Calculated properties

Within r2SCAN+rVV10, a neutral Pb-on-Zn antisite in Pb3Zn2S5 [C2/m] (30-atom cell, from the pure elements) (remark: doubtful: it includes the strain energy of another functional's geometry) is found to have a ΔE_f of 0.0 eV.
Within DFT-HSE06, a neutral Hf vacancy (site 2 of 2) in Hf4InTe8 [R-3m] (26-atom cell) is found to have a mean density of states in a window of roughly ±0.4 eV centred on E_F of 0.291 states/eV per atom.
BaSr2LaRuZnO8 [#38] was studied in DFT-HSE06, where its highest spin magnetic moment among all atomic sites equals 2.103 μ_B.
Within r2SCAN+rVV10, Sc5Ru4Ga [#123] is found to have a formation energy from the elements of -0.6 eV atom⁻¹.